FeCrO(PO4) (space group C2/c) by r2SCAN+U => bulk elastic modulus 157 GPa
PdGe4O4 (space group F-43m) by r2SCAN+rVV10 => bulk elastic modulus 44 GPa